Calculated properties

formula & space group & case & method & result \\
\hline
Rh3Ag2Sb & P-3m1 & (0001)-plane biaxial strain: +1.2% & PET-OMAD-S (machine-learned potential) & E_strained − E_unstrained 4.623 meV per atom; average in-plane stress (tensile positive) 3.950 GPa \\
orthorhombic GeS & Pnma & +1.6% axial strain along [001] at fixed cross-section & rVV10 & E_strained − E_unstrained 0.650 meV per atom; uniaxial stress σ (positive in tension) 0.574 GPa \\
Ba3In2O6 & I4/mmm & (110)-plane biaxial strain: +2% & MACE-MPA-0 (machine-learned potential) & E_strained − E_unstrained 7.408 meV per atom; average in-plane stress (tensile positive) 3.173 GPa \\
TiSiO4 & I-4 & (001)-plane biaxial strain: +3% & MS-B86bl & E_strained − E_unstrained 9.707 meV per atom; average in-plane stress (tensile positive) 2.605 GPa \\
WMoS3Se & P3m1 & uniaxial strain ∥ [0001]: +1.2% & rev-vdW-DF2 & E_strained − E_unstrained 0.211 meV per atom; uniaxial stress σ (positive in tension) 0.539 GPa \\
Ga3Al2BAs6 & P3m1 & +1.6% biaxial strain in the (0001) plane & GFN1-xTB (tight binding) & E_strained − E_unstrained 4.666 meV per atom; average in-plane stress (tensile positive) 2.114 GPa \\
TlSbTeO6 & P312 & (0001) plane strained biaxially by +2%, remaining dimensions unchanged & DFT-PBEsol & E_strained − E_unstrained 10.16 meV per atom; average in-plane stress (tensile positive) 4.720 GPa \\
gamma′-Pt3Al & - & uniaxial strain ∥ [111]: -0.75% & MEAM (force field) & E_strained − E_unstrained 0.634 meV per atom; uniaxial stress σ (positive in tension) -1.878 GPa \\
hexagonal diamond Si & P63/mmc & +2% biaxial strain in the (11-20) plane, other dimensions held & DFT-PBEsol & E_strained − E_unstrained 11.36 meV per atom; average in-plane stress (tensile positive) 4.357 GPa \\
KCN & Pmmn & +4.5% shear strain between [001] and [100] & DFT-PBEsol & E_strained − E_unstrained 0.927 meV per atom; shear stress τ 0.310 GPa \\
Na2LaBiTeS3 & Pm & uniaxial strain ∥ [001]: +0.5% & DFT-PBEsol & E_strained − E_unstrained 0.110 meV per atom; uniaxial stress σ (positive in tension) 0.269 GPa \\
TaCoRh & C2/m & (001)-plane biaxial strain: -1.5% & PET-OMat-S (machine-learned potential) & E_strained − E_unstrained 8.436 meV per atom; average in-plane stress (tensile positive) -6.472 GPa \\
M'-type LuTaO4 & - & (100)-plane biaxial strain: +2.4% & DFT-PBEsol & E_strained − E_unstrained 9.684 meV per atom; average in-plane stress (tensile positive) 4.686 GPa \\
PbSb2O6-type CaSb2O6 & - & (0001)-plane biaxial strain: -4.5% & DFT-PBEsol & E_strained − E_unstrained 54.78 meV per atom; average in-plane stress (tensile positive) -14.88 GPa \\
TiTa4Mo & C2/m & +1.5% axial strain along [100] at fixed cross-section & PET-OMat-S (machine-learned potential) & E_strained − E_unstrained 3.057 meV per atom; uniaxial stress σ (positive in tension) 3.663 GPa \\
ScIn3AlN5 & R3m & +3% uniaxial strain along [1-100], other dimensions held & DFT-r2SCAN & E_strained − E_unstrained 9.433 meV per atom; uniaxial stress σ (positive in tension) 6.883 GPa \\
HfRuIrAl & F-43m & +1% uniaxial strain along [111] & MACE-MPA-0 (machine-learned potential) & E_strained − E_unstrained 1.418 meV per atom; uniaxial stress σ (positive in tension) 2.910 GPa \\
Cu2ZnSiS2Se2 & Fmm2 & (001)-plane biaxial strain: -1% & BLYP & E_strained − E_unstrained 1.193 meV per atom; average in-plane stress (tensile positive) -0.843 GPa \\
CsBeBrCl2 & Cc & uniaxial strain ∥ [100]: +2.4% & DFT-r2SCAN & E_strained − E_unstrained 0.963 meV per atom; uniaxial stress σ (positive in tension) 0.396 GPa \\
InAl2PAs2 & I-4m2 & uniaxial strain ∥ [110]: -3% & PET-MAD-S 1.6 (machine-learned potential) & E_strained − E_unstrained 4.397 meV per atom; uniaxial stress σ (positive in tension) -1.893 GPa \\
Mg2PbS3 & P-3m1 & (0001)-plane biaxial strain: +1% & DFT-r2SCAN & E_strained − E_unstrained 1.587 meV per atom; average in-plane stress (tensile positive) 1.274 GPa \\
Te & P3_121 & +4.5% shear deformation between [0001] and [1-100] & optB88-vdW & E_strained − E_unstrained 8.013 meV per atom; shear stress τ 1.685 GPa \\
Rb2Sc2F4Br3Cl & I4mm & (001) plane strained biaxially by -4.5%, remaining dimensions unchanged & DFT-r2SCAN & E_strained − E_unstrained 49.78 meV per atom; average in-plane stress (tensile positive) -8.043 GPa \\
GeO2 & Ima2 & uniaxial strain ∥ [100]: +2% & DFT-r2SCAN & E_strained − E_unstrained 1.238 meV per atom; uniaxial stress σ (positive in tension) 1.103 GPa \\